adsorbate-free Mo (110) facet, surface Mo atom (bonded to 10 Mo, and to W and Cl of the adsorbate; level with the adsorbate-free surface's top heavy atom; one of 2 alike) beside the adsorbed product of the step WCl5 → WCl4* + Cl*, coverage 0.89 per nm² by r2SCAN+rVV10 (remark: the product may have lower forms) → minimum bond distance r_min(Mo–Mo) 2.67 angstrom, length of the longest molybdenum–molybdenum bond 3.17 angstrom, Mo(surface)-W(adsorbate) bond distance 2.49 angstrom, Mo(surface)-Cl(adsorbate) bond distance 2.53 angstrom